{"compound": "KZnInP2 (potassium zinc indium phosphide)", "space_group": "C2/m", "method": "r²SCAN+rVV10 shifted to the HSE06 gap", "calculated onset above band gap [eV]": 0.13, "onset of direct absorption at 10 per μm [eV]": 2.73, "direct absorption at 589 nm [per μm]": 3.3, "efficiency of an ideal solar cell 0.5 μm thick by direct absorption [%]": 25.8}
{"compound": "Rb3GaBi2 intermetallic", "space_group": "Ibam", "method": "r²SCAN+rVV10 shifted to the HSE06 gap", "calculated onset above band gap [eV]": 0.20, "onset of direct absorption at 10 per μm [eV]": 1.28, "direct absorption at 589 nm [per μm]": 27, "efficiency of an ideal solar cell 0.5 μm thick by direct absorption [%]": 11.1}
{"compound": "TlPHSe3", "space_group": "C2/m", "method": "r²SCAN+rVV10 shifted to the HSE06 gap", "calculated onset above band gap [eV]": 0.52, "onset of direct absorption at 10 per μm [eV]": 2.98, "direct absorption at 589 nm [per μm]": 0.14, "efficiency of an ideal solar cell 0.5 μm thick by direct absorption [%]": 13.6}
{"compound": "PtSi3As2", "space_group": "P1", "method": "r²SCAN shifted to the HSE06 gap", "calculated onset above band gap [eV]": 0.54, "onset of direct absorption at 10 per μm [eV]": 1.65, "direct absorption at 589 nm [per μm]": 26, "efficiency of an ideal solar cell 0.5 μm thick by direct absorption [%]": 15.6}
{"compound": "TaICl3", "space_group": "Immm", "method": "r²SCAN+rVV10 shifted to the HSE06 gap", "calculated onset above band gap [eV]": 0.02, "onset of direct absorption at 10 per μm [eV]": 2.91, "direct absorption at 589 nm [per μm]": 0.00, "efficiency of an ideal solar cell 0.5 μm thick by direct absorption [%]": 14.2}
{"compound": "CuZn2InSe4 (copper zinc indium selenide)", "space_group": "I-42m", "method": "r²SCAN shifted to the HSE06 gap", "calculated onset above band gap [eV]": 0.03, "onset of direct absorption at 10 per μm [eV]": 2.73, "direct absorption at 589 nm [per μm]": 5.7, "efficiency of an ideal solar cell 0.5 μm thick by direct absorption [%]": 31.1}
{"compound": "NaBa4Pu3O12", "space_group": "C2/m", "method": "r²SCAN shifted to the HSE06 gap", "calculated onset above band gap [eV]": 0.28, "onset of direct absorption at 10 per μm [eV]": 3.32, "direct absorption at 589 nm [per μm]": 0.00, "efficiency of an ideal solar cell 0.5 μm thick by direct absorption [%]": 5.0}
{"compound": "Cs2Rb2CdP2 (cesium rubidium cadmium phosphide)", "space_group": "R-3m", "method": "r²SCAN+rVV10 shifted to the HSE06 gap", "calculated onset above band gap [eV]": 0.78, "onset of direct absorption at 10 per μm [eV]": 2.45, "direct absorption at 589 nm [per μm]": 1.0, "efficiency of an ideal solar cell 0.5 μm thick by direct absorption [%]": 12.1}
{"compound": "Ca2H3Cl", "space_group": "P-3m1", "method": "r²SCAN shifted to the HSE06 gap", "calculated onset above band gap [eV]": 0.33, "onset of direct absorption at 10 per μm [eV]": 3.21, "direct absorption at 589 nm [per μm]": 0.00, "efficiency of an ideal solar cell 0.5 μm thick by direct absorption [%]": 5.8}
{"compound": "Tl3PmSb2S6", "space_group": "C2/m", "method": "r²SCAN+rVV10 shifted to the HSE06 gap", "remark": "4f levels left out", "calculated onset above band gap [eV]": 0.29, "onset of direct absorption at 10 per μm [eV]": 2.04, "direct absorption at 589 nm [per μm]": 13, "efficiency of an ideal solar cell 0.5 μm thick by direct absorption [%]": 25.6}
{"compound": "TlYMnSe3 (thallium yttrium manganese selenide)", "space_group": "Cmcm", "method": "r²SCAN+rVV10 shifted to the HSE06 gap", "calculated onset above band gap [eV]": 0.26, "onset of direct absorption at 10 per μm [eV]": 3.13, "direct absorption at 589 nm [per μm]": 0.00, "efficiency of an ideal solar cell 0.5 μm thick by direct absorption [%]": 8.5}
{"compound": "C16H20O3", "space_group": "P-1", "method": "r²SCAN+rVV10 shifted to the HSE06 gap", "calculated onset above band gap [eV]": 0.10, "onset of direct absorption at 10 per μm [eV]": 2.96, "direct absorption at 589 nm [per μm]": 0.00, "efficiency of an ideal solar cell 0.5 μm thick by direct absorption [%]": 4.9}
{"compound": "chalcopyrite GaAlAs2", "space_group": "I-42d", "method": "r²SCAN shifted to the HSE06 gap", "calculated onset above band gap [eV]": 0.06, "onset of direct absorption at 10 per μm [eV]": 2.99, "direct absorption at 589 nm [per μm]": 0.55, "efficiency of an ideal solar cell 0.5 μm thick by direct absorption [%]": 18.7}
{"compound": "CoPdO3 (cobalt palladium oxide)", "space_group": "R-3", "method": "r²SCAN+U shifted to the HSE06 gap", "calculated onset above band gap [eV]": 0.01, "onset of direct absorption at 10 per μm [eV]": 2.46, "direct absorption at 589 nm [per μm]": 0.00, "efficiency of an ideal solar cell 0.5 μm thick by direct absorption [%]": 16.6}
{"compound": "K2PdP2S6", "space_group": "Pnma", "method": "r²SCAN+rVV10 shifted to the HSE06 gap", "calculated onset above band gap [eV]": 0.46, "onset of direct absorption at 10 per μm [eV]": 3.07, "direct absorption at 589 nm [per μm]": 0.00, "efficiency of an ideal solar cell 0.5 μm thick by direct absorption [%]": 7.7}
{"compound": "Ag2FeGaO4 (silver iron gallium oxide)", "space_group": "P-3m1", "method": "r²SCAN+U shifted to the HSE06 gap", "calculated onset above band gap [eV]": 0.62, "onset of direct absorption at 10 per μm [eV]": 3.34, "direct absorption at 589 nm [per μm]": 0.00, "efficiency of an ideal solar cell 0.5 μm thick by direct absorption [%]": 5.3}